First-principles data

## fluorine incorporated in place of oxygen in an amorphous oxide of In, Ga and Zn in the atomic ratio 5:1:6, O site, pre-defect bonds 2.02/2.03 Å to Zn and 2.17/2.19 Å to In, EF = EC, vs. ½F2 and ½O2
HISS results
remark: a learned potential made the glass; not checked against measurements; one site in one model
formation energy in charge state +1: -0.97 eV
formation energy in charge state -1: -0.28 eV

## aqueous [Hf(C2H3O2)(OH)(H2O)4]²⁺ ion, pentagonal bipyramidal, singlet, ligand bound by 2 carboxyl O; ligand, in any protonation state: acetate
ωB97M-V/SMD//B3LYP-D4 with no outer waters results
Hf–O(carboxyl) Wiberg bond index: 0.42
WBI of the Hf–O(hydroxide) bond: 1.11
minimum hafnium–water Wiberg bond index: 0.35
maximum Hf–OH₂ Wiberg bond index: 0.41

## rock-salt MgO supercell with 2 of its 16 Mg atoms replaced by Ca, one quasi-random cell, stress-free, space group Fmmm, pseudocubic axes a ≤ b ≤ c
DFT-LDA results
remark: not checked against measurements
lattice parameter a: 4.244 angstrom
cell parameter along the b axis: 4.244 angstrom
unit-cell edge length c: 4.244 angstrom
volume per formula unit: 19.11 Å³
maximum deviation of the cell angles from 90°: 0.1 °

## MoF6 on an initially clean, non-crystalline InGaZnO4 surface, non-dissociative adsorption, θ = 0.86 nm⁻²
rev-vdW-DF2//r²SCAN+rVV10 results
remark: not checked against measurements; partly dissociated, with a bond stretched by over 18%; one small patch, and a learned potential made the glass; a bond of the surface opens
ΔE_ads (negative means binding): -2.04 eV

## gas-phase DEA reaction CFClI2 + e⁻ → CFClI⁻ + I
B2GP-PLYP-D3(BJ)//ωB97X-D3(BJ) results
remark: not checked against measurements
thermodynamic energy threshold E_thr at 0 K: -0.40 eV

## H2* + Cl* -> HCl* + H* step on the Cu(111) slab
harmonic transition-state theory on r²SCAN+rVV10//rev-vdW-DF2 results
remark: the same calculation in rev-vdW-DF2 missed its lab check on barriers
log10(kf/s⁻¹) at 200 °C, per site at unit coverages: 0.0
log10(kf/s⁻¹) at 300 °C, per site at unit coverages: 1.7
log10(kf/s⁻¹) at 400 °C, per site at unit coverages: 2.8
log10 kb (s⁻¹ per site, unit coverages) at 300 °C: 10.8

## anion-substituted rock-salt GaN with O on 12.5% of the anion sublattice and compensating vacancies on 4.17% of the cation sublattice, Ga46N42O6 cell at its equilibrium lattice parameters
r²SCAN+rVV10 results
cell volume per cation: 18.74 Å³

## β-Ga2O3 (C2/m) with Y on 4.17% of the Ga sites (1.6×10²¹ cm⁻³), periodic array of neutral dopants, site beside 6 O, at the undoped r2SCAN lattice, site symmetry m, no spin-orbit coupling
r2SCAN meta-GGA results
remark: not checked against measurements
electron–dopant scattering potential (rms matrix element × cell volume) for states 0.67 Å⁻¹ apart and 1.21 eV from the band edge: 43 eV Å³

## H at an O vacancy site in amorphous In Zn oxide with In and Zn in the atomic ratio 1:3
HSE06 hybrid DFT results
remark: a learned potential made the glass; not checked against measurements; leaves out levels buried in the valence band; some of its traps are shallow in r2SCAN, and may ionise in a larger cell
site-to-site standard deviation of the filled Kohn-Sham defect level, q = -1: 0.27 eV

## •Si≡O_3 centre near the polar-face 4H-SiC/SiO2 interface, 4.6 Å into the amorphous SiO2 from interface 1, the Si face, (0001), of 4H-SiC against SiO2, total charge 0, reaction: Si-H + NH3 → Si-NH2 + H2
HISS results
remark: one path at one site in one model; an end point may not be fully relaxed; the path dips below its start; not checked against measurements
reactant-state energy measured from the neutral passivated site and a gas-phase NH3 molecule at infinite separation: 0.11 eV

## amorphous TiO2 with 4.1 OH/nm², reaction O-[C3H9Si]* + Hf(NMe2)4 → O-Hf(NMe2)3* + [C3H9Si]NMe2 (Hf(NMe2)4 = tetrakis(dimethylamido)hafnium) at a full inhibitor layer of (dimethylamino)trimethylsilane (bound by SiMe3(NMe2) + H* → SiC3H9* + C2H7N; 3.4 per nm²), less one molecule per cell,, 1.46 nm² supercell, gas pressure 10 Pa
transition-state theory on HSE06-D3(BJ)//r²SCAN+rVV10 results
remark: not checked against measurements; an unconfirmed saddle; one patch of a glass that a learned potential made; with estimated vibrations
log10(k/s⁻¹) from the adsorbed state at 250 °C: -11.1

## single Mo atom adsorbed on the Ta(110) surface at a biaxial tensile strain of 3%
GGA-PBEsol results
remark: the same calculation in r2SCAN+rVV10 missed its lab check on metal adatoms
adatom adsorption energy E_ads (gas-phase atom as zero, negative if bound): -5.941 eV

## a-InGaZnO (In:Ga:Zn = 1:2:1), O atom (bonded to 1 In and 3 Zn; 2.67 Å from the defect) at interstitial H (charge -1; as H on metal; nearest metals Ga at 1.7 Å, In at 2.1 Å, In at 2.4 Å, Zn at 2.8 Å and In at 3.0 Å)
HSE06 on r²SCAN geometries results
remark: such values missed their lab check; a learned potential made the glass; usually not the lowest form at this charge; includes a lasting rearrangement of the glass
electric quadrupole coupling constant C_Q of the O-17 nucleus: 1.74 MHz

## gas-phase dissociative ionization e⁻ + IrMe → Ir⁺ + CH3 + 2 e⁻
CCSD(T)//ωB97X-D3(BJ) results
remark: not checked against measurements; a ground state's spin is unsure
thermodynamic energy threshold E_thr at 0 K: 11.54 eV

## (-111) crystal plane of beta-phase ZrF4, as a surface, reaction Zr* + 4 F* + SiBr4(g) → Zr vacancy + ZrF3Br(g) + SiFBr3(g) at a top Zr atom (originally bonded to 6 F), 1.80 nm² slab cell
HSE06-D3(BJ)//r²SCAN+rVV10 results
remark: r2SCAN+rVV10 missed its lab check on which materials etch
overall reaction energy per atom removed: 2.14 eV

## α-vanadium hemicarbide, r²SCAN geometry, a < c < b setting
r²SCAN + Boltzmann transport with a constant relaxation time results
remark: this method missed its lab check on Hall coefficients for a constant mean free path
ordinary low-field Hall coefficient RH for B ∥ a at 295 K (negative for electrons): 6.75 ×10⁻¹⁰ m³/C
ordinary RH at 295 K (H ∥ b, low-field limit, negative if electron-like): 0.102 ×10⁻¹⁰ m³/C
normal Hall coefficient at 295 K in a weak magnetic field parallel to c (negative for n-type conduction): 3.44 ×10⁻¹⁰ m³/C
295 K ordinary Hall coeff. (low field, avg. over directions, − for electrons, + for holes): 3.43 ×10⁻¹⁰ m³/C

## the gas-phase dissociation Mo(cod)(CO)3⁺ → Mo(CO)3⁺ + cod, cod: 1,5-cyclooctadiene
ωB97M-V//ωB97X-D3(BJ) results
remark: not checked against measurements; far from the other functionals
fragmentation energy at 0 K: 3.43 eV

## gaseous WF5(SH), name: pentafluoro(sulfanyl)tungsten
ωB97M-V without VV10//ωB97X-D3(BJ) results
remark: not checked against measurements
electronic contribution to the mean static polarizability: 10.5 Å³

## wurtzite gallium mononitride (space group P63mc), Li dopant on a Ga site (Li_Ga), charge +1, spin 3/2, about Cs symmetry, nucleus: N with 3 Ga at 1.91 to 1.92 Å and 1 Li at 1.95 Å, 3.35 Å from the atom with the most spin
r²SCAN on HSE06 geometries results
remark: a lower, rearranged state exists; the ground state is unsure
CQ(¹⁴N): -0.69 MHz
net spin within the atom's Voronoi cell: 0.189 electrons

## bond scission of adsorbed SiHBr2 that gives SiHBr* and Br* on molybdenum (111)
harmonic transition-state theory on RPBE//rev-vdW-DF2 results
remark: a reactant or product has no intact minimum; further bonds break past the saddle
log10 kf(200 °C) in s⁻¹: 11.3
log10 kf(300 °C) in s⁻¹: 11.5
log10 kf(400 °C) in s⁻¹: 11.7

## pair of neutral Si and La atoms in vacuum, most stable electronic state found, E = 0 for the dissociated atoms
scalar-relativistic Hartree-Fock results
remark: not checked against measurements
pair interaction energy at an interatomic distance of 2 Å: 2.112 eV
pair interaction energy at an interatomic distance of 2.2 Å: 0.303 eV

## bromellite (beryllium monoxide), missing O atom complexed with a missing O atom (V_O–V_O), most stable geometry for each charge state
HSE06 hybrid DFT results
remark: not checked against measurements
(+2/+1) charge transition level above the VBM: 3.95 eV
pressure coefficient of ε(+2/+1) − EV: -23 meV/GPa
pressure coefficient of EC − ε(+2/+1): 73 meV/GPa

## PdBi (space group P63/mmc)
r²SCAN + Boltzmann transport with electron-phonon scattering results
remark: this method missed its lab check
ρph along the a axis at 295 K: 10.4 μΩ·cm
c-axis phonon-limited resistivity at 295 K: 13.3 μΩ·cm
phonon-limited ρ (295 K, from direction-averaged σ): 11.2 μΩ·cm
carrier mean free path of the electrons at 295 K, as the ρλ product over the electron-phonon resistivity: 9.33 nm

## gas-phase dissociative ionization e⁻ + SnCl2(NEtMe) → SnCl2 + NEtMe⁺ (rearranged) + 2 e⁻
B2GP-PLYP-D3(BJ)//ωB97X-D3(BJ) results
remark: not checked against measurements
thermodynamic energy threshold E_thr at 0 K: 6.24 eV

## amorphous HfO2 with 6.7 OH/nm², reaction MoCl5 → MoCl4* + Cl* at a full inhibitor layer of acetic acid (bound by AcOH + OH* → C2H3O2* + H2O; 6.7 per nm²), less one molecule per cell,, 1.19 nm² supercell, gas pressure 10 Pa
transition-state theory on rev-vdW-DF2//r²SCAN+rVV10 results
remark: not checked against measurements; a higher saddle may lie on the way; an unconfirmed saddle; one patch of a glass that a learned potential made; with estimated vibrations
log10(k/s⁻¹) from the adsorbed state at 400 °C: -13.8

## RhAl (space group Pm-3m), free-standing 0.8 nm diameter [110] nanowire, 16 atoms per repeat, as Al8Rh8
r2SCAN meta-GGA results
remark: this method missed its lab check on elements' work functions
electron work function: 4.28 eV

## Rh adatom on the Rh/Si-terminated (101) surface of MnP-type RhSi, as-cleaved surface cell kept, top atoms shifted to the lowest minimum found
r²SCAN + transition-state theory with r²SCAN vibrations results
remark: this method missed its lab check on pure metals' adatoms; uses lower magnetic states in which it wasn't relaxed
log10 D_defect (cm²/s) at 300 °C, ⊥ [010]: -14.1
log10 of the surface mass-transport diffusivity δD (cm³/s) at 100 °C across [010], stoichiometric crystal: -44.5
log10 of the surface mass-transport diffusivity δD (cm³/s) at 300 °C across [010], stoichiometric crystal: -32.1
log10 of the surface mass-transport diffusivity δD (cm³/s) at 400 °C across [010], stoichiometric crystal: -28.7

## uncoated, contaminant-free fcc Rh(331) with an atomically flat surface, (1×1) slab
LAK + Boltzmann transport results
remark: the same calculation in r2SCAN missed its lab check
drift-momentum loss fraction 1 − p on electron scattering (specular = 0): 0.899
⟨Δρ·d⟩ per surface, average over current directions, thick film: 5.13 μΩ cm nm
one surface's contribution to (ρ − ρ0)d in a thick film with current along [1-10]: 3.67 μΩ cm nm
one surface's contribution to (ρ − ρ0)d in a thick film with current along [11-6]: 6.58 μΩ cm nm
pre-relaxation diffuseness 1 - p of electron scattering (0 if perfectly specular): 0.859
slope of film resistivity versus inverse thickness per surface, thick-film limit, if surface scattering were fully diffuse: 5.70 μΩ cm nm

## Al-for-In substitution with H introduced near the bixbyite In2O3(001)/amorphous Al2O3 heterointerface, in bixbyite In2O3, 6.6 Å from interface 1
HSE06 hybrid DFT results
remark: one site in one model; shallow levels aren't counted; its depth differs with its charge
stable charge state with the Fermi level at the valence band maximum of bixbyite In2O3: 3 e
charge state of lowest formation energy with EF at the CBM of In2O3 in the bixbyite structure: 1 e

## CO-precovered (3.6 nm⁻²), Si-terminated CoSi2(111) with adsorbed CO2, slab cell with a surface area of 1.12 nm²
RPBE//rev-vdW-DF2 results
remark: the same calculation in rev-vdW-DF2 missed its lab check on clean surfaces
binding energy to the surface (negative if bound): 0.05 eV
change in adsorption energy relative to the clean surface (positive = weaker binding): -0.03 eV

## c-elemental silicon, B on a lattice site complexed with S on a lattice site (B_Si–S_Si), charge +1, C3v symmetry, local vibrational mode: the only one, 2-fold degenerate
HSE06 at r²SCAN's lattice results
harmonic frequency calculated in the 64-atom host supercell with one k-point: 702 cm-1

## shorted FeCAP made of (001)-oriented Pca21 Hf0.5Zr0.5O2 and W(110) electrodes, 8 cation planes thick, ordered alloy, bcc W strained to fit the film, abrupt single-domain model, polarization counted from cubic fluorite, with 1/2 N added for each outermost cation at its top interface, polarized toward the top interface, planes counted from the interface that the polarization points away from
r²SCAN+rVV10 results
remark: not checked against measurements
average cation charge from Bader analysis in cation layer 7: 2.67 e
average cation charge from Bader analysis in cation layer 8: 2.44 e